Simulation summary

- gaseous HfF4(NH3), name: amminetetrafluorohafnium: binary-encounter-Bethe (BEB) theory on G0W0 levels//ωB97X-D3(BJ) (remark: not checked against measurements) ⟨σ_ion v⟩ for Maxwellian electrons at kT_e = 2 eV 4.5e-17 m³/s, ⟨σ_ion v⟩ for Maxwellian electrons at kT_e = 3 eV 6.9e-16 m³/s, ⟨σ_ion v⟩ for Maxwellian electrons at kT_e = 5 eV 7.2e-15 m³/s, ⟨σ_ion v⟩ for Maxwellian electrons at kT_e = 10 eV 5.3e-14 m³/s
- gaseous HfI, name: hafnium monoiodide: binary-encounter-Bethe (BEB) theory on G0W0 levels//ωB97X-D3(BJ) (remark: not checked against measurements) ⟨σ_ion v⟩ for Maxwellian electrons at kT_e = 2 eV 2.1e-15 m³/s, ⟨σ_ion v⟩ for Maxwellian electrons at kT_e = 3 eV 1e-14 m³/s, ⟨σ_ion v⟩ for Maxwellian electrons at kT_e = 5 eV 4.1e-14 m³/s, ⟨σ_ion v⟩ for Maxwellian electrons at kT_e = 10 eV 1.4e-13 m³/s
- gaseous Rh(dmae), name: (2-dimethylaminoethoxo)rhodium: binary-encounter-Bethe (BEB) theory on G0W0 levels//ωB97X-D3(BJ) (remark: not checked against measurements; a ground state's spin is unsure; spin-contaminated) ⟨σ_ion v⟩ for Maxwellian electrons at kT_e = 2 eV 2.5e-15 m³/s, ⟨σ_ion v⟩ for Maxwellian electrons at kT_e = 3 eV 1.2e-14 m³/s, ⟨σ_ion v⟩ for Maxwellian electrons at kT_e = 5 eV 5.2e-14 m³/s, ⟨σ_ion v⟩ for Maxwellian electrons at kT_e = 10 eV 2.1e-13 m³/s
- gaseous SiH3(hmds), name: (bis(trimethylsilyl)amino)silane: binary-encounter-Bethe (BEB) theory on G0W0 levels//ωB97X-D3(BJ) (remark: not checked against measurements) ⟨σ_ion v⟩ for Maxwellian electrons at kT_e = 2 eV 6.7e-16 m³/s, ⟨σ_ion v⟩ for Maxwellian electrons at kT_e = 3 eV 6.1e-15 m³/s, ⟨σ_ion v⟩ for Maxwellian electrons at kT_e = 5 eV 4.3e-14 m³/s, ⟨σ_ion v⟩ for Maxwellian electrons at kT_e = 10 eV 2.3e-13 m³/s
- gaseous WH2Cl2, name: dichlorodihydridotungsten: binary-encounter-Bethe (BEB) theory on G0W0 levels//ωB97X-D3(BJ) (remark: not checked against measurements) ⟨σ_ion v⟩ for Maxwellian electrons at kT_e = 2 eV 3.9e-16 m³/s, ⟨σ_ion v⟩ for Maxwellian electrons at kT_e = 3 eV 3.1e-15 m³/s, ⟨σ_ion v⟩ for Maxwellian electrons at kT_e = 5 eV 2e-14 m³/s, ⟨σ_ion v⟩ for Maxwellian electrons at kT_e = 10 eV 9.9e-14 m³/s
- gaseous ScCp2(SH), name: bis(cyclopentadienyl)(sulfanyl)scandium: binary-encounter-Bethe (BEB) theory on G0W0 levels//ωB97X-D3(BJ) (remark: not checked against measurements) ⟨σ_ion v⟩ for Maxwellian electrons at kT_e = 2 eV 1.6e-15 m³/s, ⟨σ_ion v⟩ for Maxwellian electrons at kT_e = 3 eV 1e-14 m³/s, ⟨σ_ion v⟩ for Maxwellian electrons at kT_e = 5 eV 5.6e-14 m³/s, ⟨σ_ion v⟩ for Maxwellian electrons at kT_e = 10 eV 2.5e-13 m³/s
- gaseous SnCl4(NHMe2), name: tetrachloro(dimethylamine)tin: binary-encounter-Bethe (BEB) theory on G0W0 levels//ωB97X-D3(BJ) (remark: not checked against measurements) ⟨σ_ion v⟩ for Maxwellian electrons at kT_e = 2 eV 4.7e-16 m³/s, ⟨σ_ion v⟩ for Maxwellian electrons at kT_e = 3 eV 4.6e-15 m³/s, ⟨σ_ion v⟩ for Maxwellian electrons at kT_e = 5 eV 3.3e-14 m³/s, ⟨σ_ion v⟩ for Maxwellian electrons at kT_e = 10 eV 1.8e-13 m³/s
- gaseous RuMeF3, name: trifluoro(methyl)ruthenium: binary-encounter-Bethe (BEB) theory on G0W0 levels//ωB97X-D3(BJ) (remark: not checked against measurements; a ground state's spin is unsure) ⟨σ_ion v⟩ for Maxwellian electrons at kT_e = 2 eV 1.2e-16 m³/s, ⟨σ_ion v⟩ for Maxwellian electrons at kT_e = 3 eV 1.2e-15 m³/s, ⟨σ_ion v⟩ for Maxwellian electrons at kT_e = 5 eV 1e-14 m³/s, ⟨σ_ion v⟩ for Maxwellian electrons at kT_e = 10 eV 6.4e-14 m³/s
- gaseous GeMe3(O2CH), name: (formato)trimethylgermane: binary-encounter-Bethe (BEB) theory on G0W0 levels//ωB97X-D3(BJ) (remark: not checked against measurements) ⟨σ_ion v⟩ for Maxwellian electrons at kT_e = 2 eV 2.7e-16 m³/s, ⟨σ_ion v⟩ for Maxwellian electrons at kT_e = 3 eV 2.7e-15 m³/s, ⟨σ_ion v⟩ for Maxwellian electrons at kT_e = 5 eV 2e-14 m³/s, ⟨σ_ion v⟩ for Maxwellian electrons at kT_e = 10 eV 1.1e-13 m³/s
- gaseous RuCpMe, name: (cyclopentadienyl)(methyl)ruthenium: binary-encounter-Bethe (BEB) theory on G0W0 levels//ωB97X-D3(BJ) (remark: not checked against measurements) ⟨σ_ion v⟩ for Maxwellian electrons at kT_e = 2 eV 1.8e-15 m³/s, ⟨σ_ion v⟩ for Maxwellian electrons at kT_e = 3 eV 9.6e-15 m³/s, ⟨σ_ion v⟩ for Maxwellian electrons at kT_e = 5 eV 4.6e-14 m³/s, ⟨σ_ion v⟩ for Maxwellian electrons at kT_e = 10 eV 1.9e-13 m³/s
- gaseous Ge(SiH3)4, name: tetrakis(silyl)germane: binary-encounter-Bethe (BEB) theory on G0W0 levels//ωB97X-D3(BJ) (remark: not checked against measurements) ⟨σ_ion v⟩ for Maxwellian electrons at kT_e = 2 eV 7.9e-16 m³/s, ⟨σ_ion v⟩ for Maxwellian electrons at kT_e = 3 eV 6.3e-15 m³/s, ⟨σ_ion v⟩ for Maxwellian electrons at kT_e = 5 eV 4e-14 m³/s, ⟨σ_ion v⟩ for Maxwellian electrons at kT_e = 10 eV 1.9e-13 m³/s
- gaseous RhCp(SMe2), name: (cyclopentadienyl)(dimethyl sulfide)rhodium: binary-encounter-Bethe (BEB) theory on G0W0 levels//ωB97X-D3(BJ) (remark: not checked against measurements; a ground state's spin is unsure) ⟨σ_ion v⟩ for Maxwellian electrons at kT_e = 2 eV 3.1e-15 m³/s, ⟨σ_ion v⟩ for Maxwellian electrons at kT_e = 3 eV 1.5e-14 m³/s, ⟨σ_ion v⟩ for Maxwellian electrons at kT_e = 5 eV 6.6e-14 m³/s, ⟨σ_ion v⟩ for Maxwellian electrons at kT_e = 10 eV 2.7e-13 m³/s
- gaseous SiH2(NsBu2), name: (di-sec-butylamido)dihydridosilicon: binary-encounter-Bethe (BEB) theory on G0W0 levels//ωB97X-D3(BJ) (remark: not checked against measurements) ⟨σ_ion v⟩ for Maxwellian electrons at kT_e = 2 eV 1e-15 m³/s, ⟨σ_ion v⟩ for Maxwellian electrons at kT_e = 3 eV 6.9e-15 m³/s, ⟨σ_ion v⟩ for Maxwellian electrons at kT_e = 5 eV 4.2e-14 m³/s, ⟨σ_ion v⟩ for Maxwellian electrons at kT_e = 10 eV 2.1e-13 m³/s
- gaseous Cu(CO), name: carbonylcopper: binary-encounter-Bethe (BEB) theory on G0W0 levels//ωB97X-D3(BJ) (remark: not checked against measurements) ⟨σ_ion v⟩ for Maxwellian electrons at kT_e = 2 eV 8.4e-16 m³/s, ⟨σ_ion v⟩ for Maxwellian electrons at kT_e = 3 eV 3.8e-15 m³/s, ⟨σ_ion v⟩ for Maxwellian electrons at kT_e = 5 eV 1.6e-14 m³/s, ⟨σ_ion v⟩ for Maxwellian electrons at kT_e = 10 eV 6e-14 m³/s
- gaseous LaCl2(NEtMe), name: dichloro(ethylmethylamido)lanthanum: binary-encounter-Bethe (BEB) theory on G0W0 levels//ωB97X-D3(BJ) (remark: not checked against measurements) ⟨σ_ion v⟩ for Maxwellian electrons at kT_e = 2 eV 7.9e-16 m³/s, ⟨σ_ion v⟩ for Maxwellian electrons at kT_e = 3 eV 6.1e-15 m³/s, ⟨σ_ion v⟩ for Maxwellian electrons at kT_e = 5 eV 3.7e-14 m³/s, ⟨σ_ion v⟩ for Maxwellian electrons at kT_e = 10 eV 1.8e-13 m³/s
- gaseous MoCp2(OMe)2, name: bis(cyclopentadienyl)dimethoxomolybdenum: binary-encounter-Bethe (BEB) theory on G0W0 levels//ωB97X-D3(BJ) (remark: not checked against measurements) ⟨σ_ion v⟩ for Maxwellian electrons at kT_e = 2 eV 2.6e-15 m³/s, ⟨σ_ion v⟩ for Maxwellian electrons at kT_e = 3 eV 1.4e-14 m³/s, ⟨σ_ion v⟩ for Maxwellian electrons at kT_e = 5 eV 7.1e-14 m³/s, ⟨σ_ion v⟩ for Maxwellian electrons at kT_e = 10 eV 3.2e-13 m³/s
- gaseous ReCl3, name: rhenium trichloride: binary-encounter-Bethe (BEB) theory on G0W0 levels//ωB97X-D3(BJ) (remark: not checked against measurements) ⟨σ_ion v⟩ for Maxwellian electrons at kT_e = 2 eV 4e-16 m³/s, ⟨σ_ion v⟩ for Maxwellian electrons at kT_e = 3 eV 3.4e-15 m³/s, ⟨σ_ion v⟩ for Maxwellian electrons at kT_e = 5 eV 2.3e-14 m³/s, ⟨σ_ion v⟩ for Maxwellian electrons at kT_e = 10 eV 1.2e-13 m³/s
- gaseous Ir(NH2)3, name: triamidoiridium: binary-encounter-Bethe (BEB) theory on G0W0 levels//ωB97X-D3(BJ) (remark: not checked against measurements) ⟨σ_ion v⟩ for Maxwellian electrons at kT_e = 2 eV 1.4e-15 m³/s, ⟨σ_ion v⟩ for Maxwellian electrons at kT_e = 3 eV 7.8e-15 m³/s, ⟨σ_ion v⟩ for Maxwellian electrons at kT_e = 5 eV 3.6e-14 m³/s, ⟨σ_ion v⟩ for Maxwellian electrons at kT_e = 10 eV 1.5e-13 m³/s
- gaseous Ti(NEtMe), name: (ethylmethylamido)titanium: binary-encounter-Bethe (BEB) theory on G0W0 levels//ωB97X-D3(BJ) (remark: not checked against measurements; a ground state's spin is unsure) ⟨σ_ion v⟩ for Maxwellian electrons at kT_e = 2 eV 2.2e-15 m³/s, ⟨σ_ion v⟩ for Maxwellian electrons at kT_e = 3 eV 9.8e-15 m³/s, ⟨σ_ion v⟩ for Maxwellian electrons at kT_e = 5 eV 4e-14 m³/s, ⟨σ_ion v⟩ for Maxwellian electrons at kT_e = 10 eV 1.5e-13 m³/s
- gaseous AlH(OEt), name: ethoxohydridoaluminium: binary-encounter-Bethe (BEB) theory on G0W0 levels//ωB97X-D3(BJ) (remark: not checked against measurements) ⟨σ_ion v⟩ for Maxwellian electrons at kT_e = 2 eV 4.9e-16 m³/s, ⟨σ_ion v⟩ for Maxwellian electrons at kT_e = 3 eV 3.2e-15 m³/s, ⟨σ_ion v⟩ for Maxwellian electrons at kT_e = 5 eV 1.8e-14 m³/s, ⟨σ_ion v⟩ for Maxwellian electrons at kT_e = 10 eV 8.5e-14 m³/s
- gaseous Ti(NH2)3(NMe2), name: triamido(dimethylamido)titanium: binary-encounter-Bethe (BEB) theory on G0W0 levels//ωB97X-D3(BJ) (remark: not checked against measurements) ⟨σ_ion v⟩ for Maxwellian electrons at kT_e = 2 eV 9.2e-16 m³/s, ⟨σ_ion v⟩ for Maxwellian electrons at kT_e = 3 eV 6.2e-15 m³/s, ⟨σ_ion v⟩ for Maxwellian electrons at kT_e = 5 eV 3.5e-14 m³/s, ⟨σ_ion v⟩ for Maxwellian electrons at kT_e = 10 eV 1.6e-13 m³/s
- gaseous BCl3, name: boron trichloride: binary-encounter-Bethe (BEB) theory on G0W0 levels//ωB97X-D3(BJ) (remark: not checked against measurements) ⟨σ_ion v⟩ for Maxwellian electrons at kT_e = 2 eV 1.5e-16 m³/s, ⟨σ_ion v⟩ for Maxwellian electrons at kT_e = 3 eV 1.6e-15 m³/s, ⟨σ_ion v⟩ for Maxwellian electrons at kT_e = 5 eV 1.3e-14 m³/s, ⟨σ_ion v⟩ for Maxwellian electrons at kT_e = 10 eV 7.6e-14 m³/s
- gaseous RhF, name: rhodium monofluoride: binary-encounter-Bethe (BEB) theory on Hartree-Fock orbitals with an ωB97M-V threshold (remark: not checked against measurements) ⟨σ_ion v⟩ for Maxwellian electrons at kT_e = 2 eV 2.3e-16 m³/s, ⟨σ_ion v⟩ for Maxwellian electrons at kT_e = 3 eV 1.7e-15 m³/s, ⟨σ_ion v⟩ for Maxwellian electrons at kT_e = 5 eV 1e-14 m³/s, ⟨σ_ion v⟩ for Maxwellian electrons at kT_e = 10 eV 4.9e-14 m³/s
- gaseous Co(CO)(NO)(N2), name: carbonyl(dinitrogen)(nitrosyl)cobalt: binary-encounter-Bethe (BEB) theory on G0W0 levels//ωB97X-D3(BJ) (remark: not checked against measurements; spin-contaminated) ⟨σ_ion v⟩ for Maxwellian electrons at kT_e = 2 eV 5.1e-16 m³/s, ⟨σ_ion v⟩ for Maxwellian electrons at kT_e = 3 eV 3e-15 m³/s, ⟨σ_ion v⟩ for Maxwellian electrons at kT_e = 5 eV 1.6e-14 m³/s, ⟨σ_ion v⟩ for Maxwellian electrons at kT_e = 10 eV 8.1e-14 m³/s